* beta-Ga₂O₃, vacancy on the Ga sublattice, 4-fold O-coordinated Ga site, mean distance 1.84 Å, total magnetic moment 2 μB for q = -1 and 1 μB for q = -2, metastable configuration for q = -1: HISS (remark: one charge is never the lowest (negative U); such values missed their lab check) vertical optical emission energy, conduction band to defect, charge -1 before capture 1.72 eV, E_opt (vertical), electron photoionization to the conduction band from charge -2 4.68 eV
* monoclinic HfO₂ in P2₁/c, substitutional Y on the Hf site, spin state with total moment 2 μB for defect charge +1 and 1 μB for defect charge 0: DD-r2SCAN (remark: the same atoms are lower as another defect; such values missed their lab check) vertical optical emission energy, conduction band to defect, charge +1 before capture 4.66 eV
* bixbyite In2O3 in Ia-3, Fe on In's site, on the In site with 6 O neighbours at a mean 2.18 Å, net spin 3 μB at charge +2 and 4 μB at charge +1, in a metastable form at charge +1: DD-r2SCAN (remark: such values missed their lab check) vertical optical emission energy, conduction band to defect, charge +2 before capture 1.84 eV
* quartz (SiO₂) in P3₂21, substitutional Ir on the Si site, spin state with total moment 2 μB for defect charge -1 and 1 μB for defect charge -2: HISS (remark: such values missed their lab check) vertical optical emission energy, conduction band to defect, charge -1 before capture 0.55 eV, E_opt (vertical), electron photoionization to the conduction band from charge -2 2.94 eV, photon energy of vertical emission on hole capture at charge -2, if radiative 6.03 eV, vertical optical ionization energy, hole to the valence band, initial charge state -1 8.43 eV
* β-Si₃N₄, interstitial O atom, μ_tot(q = +1) = 1 μB, μ_tot(q = 0) = 0 μB, q = 0 in a metastable atomic configuration: DD-r2SCAN (remark: such values missed their lab check) vertical optical emission energy, conduction band to defect, charge +1 before capture 4.43 eV, E_opt (vertical), electron photoionization to the conduction band from charge 0 6.65 eV, photon energy of vertical emission on hole capture at charge 0, if radiative 0.30 eV, vertical optical ionization energy, hole to the valence band, initial charge state +1 2.52 eV
* 4H-SiC, substitutional Pd on the Si site, Si(h) site, total magnetization 0 μ_B (q = +2) and 1 μ_B (q = +1): HISS (remark: such values missed their lab check) vertical optical emission energy, conduction band to defect, charge +2 before capture 2.90 eV, E_opt (vertical), electron photoionization to the conduction band from charge +1 3.53 eV, photon energy of vertical emission on hole capture at charge +1, if radiative 0.15 eV, vertical optical ionization energy, hole to the valence band, initial charge state +2 0.78 eV
* diamond cubic Si in Fd-3m, N on Si's site next to a vacancy of Si, net spin 0 μB at charge +1 and 1 μB at charge 0: DD-r2SCAN (remark: such values missed their lab check) vertical optical emission energy, conduction band to defect, charge +1 before capture 0.74 eV, E_opt (vertical), electron photoionization to the conduction band from charge 0 1.12 eV, vertical optical ionization energy, hole to the valence band, initial charge state +1 0.41 eV
* Si2N2O in Cmc21, Al on Si's site, net spin 1 μB at charge 0 and 0 μB at charge -1: DD-r2SCAN (remark: such values missed their lab check) vertical optical emission energy, conduction band to defect, charge 0 before capture 5.18 eV, E_opt (vertical), electron photoionization to the conduction band from charge -1 7.41 eV, photon energy of vertical emission on hole capture at charge -1, if radiative 0.64 eV, vertical optical ionization energy, hole to the valence band, initial charge state 0 2.87 eV
* zinc-blende GaP in F-43m, substitutional Au on the Ga site, spin state with total moment 2 μB for defect charge 0 and 1 μB for defect charge -1: HISS (remark: the spin is unsure; such values missed their lab check) vertical optical emission energy, conduction band to defect, charge 0 before capture 1.68 eV, E_opt (vertical), electron photoionization to the conduction band from charge -1 2.02 eV, photon energy of vertical emission on hole capture at charge -1, if radiative 0.52 eV, vertical optical ionization energy, hole to the valence band, initial charge state 0 0.86 eV
* α-GaN, nitrogen–gallium divacancy, spin state with total moment 1 μB for defect charge -1 and 0 μB for defect charge -2: r2SCAN (remark: such energies were too low in their lab check) vertical optical emission energy, conduction band to defect, charge -1 before capture 0.53 eV, E_opt (vertical), electron photoionization to the conduction band from charge -2 1.37 eV, photon energy of vertical emission on hole capture at charge -2, if radiative 1.00 eV, vertical optical ionization energy, hole to the valence band, initial charge state -1 1.83 eV
* m-ZrO₂, substitutional Te on the O site, at the O site with 4 Zr neighbors (average distance 2.21 Å), spin moment 0 μB in the +4 charge state and 1 μB in the +3 charge state: HSE06 (remark: it has rearranged away from the named sites; one charge is never the lowest (negative U); an unsure charge correction; such energies were too low in their lab check) vertical optical emission energy, conduction band to defect, charge +4 before capture 0.91 eV, E_opt (vertical), electron photoionization to the conduction band from charge +3 3.74 eV
* wurtzite AlN, substitutional Ni on the Al site, spin state with total moment 3 μB for defect charge 0 and 2 μB for defect charge -1: HSE06 (remark: such energies were too low in their lab check) vertical optical emission energy, conduction band to defect, charge 0 before capture 2.70 eV, E_opt (vertical), electron photoionization to the conduction band from charge -1 4.04 eV, photon energy of vertical emission on hole capture at charge -1, if radiative 1.55 eV, vertical optical ionization energy, hole to the valence band, initial charge state 0 2.90 eV
* zinc-blende InP, substitutional Li on the In site, spin state with total moment 1 μB for defect charge -1 and 0 μB for defect charge -2: HISS (remark: such values missed their lab check) vertical optical emission energy, conduction band to defect, charge -1 before capture 0.66 eV, vertical optical ionization energy, hole to the valence band, initial charge state -1 1.07 eV
* zinc-blende Si₀.₅Ge₀.₅, substitutional Mn on the Si site, alloy with ordered site occupancy, spin-only moment 3 μ_B at charge state 0, 4 μ_B at charge state -1: r2SCAN (remark: may be a broken-symmetry spin state; such energies were too low in their lab check) vertical optical emission energy, conduction band to defect, charge 0 before capture 0.38 eV, E_opt (vertical), electron photoionization to the conduction band from charge -1 0.48 eV, photon energy of vertical emission on hole capture at charge -1, if radiative 0.29 eV, vertical optical ionization energy, hole to the valence band, initial charge state 0 0.39 eV
* InGaZnO4 in P2/m, Zn on In's site, with its cations ordered, on the In site with 6 O neighbours at a mean 2.19 Å, net spin 1 μB at charge 0 and 0 μB at charge -1, in a metastable form at charge -1: HSE06 (remark: such energies were too low in their lab check) vertical optical emission energy, conduction band to defect, charge 0 before capture 1.82 eV, vertical optical ionization energy, hole to the valence band, initial charge state 0 1.20 eV
* HfSiO4 in I41/amd, vacancy of Hf, net spin 1 μB at charge +1 and 0 μB at charge 0: r2SCAN (remark: such energies were too low in their lab check) vertical optical emission energy, conduction band to defect, charge +1 before capture 4.58 eV, vertical optical ionization energy, hole to the valence band, initial charge state +1 1.42 eV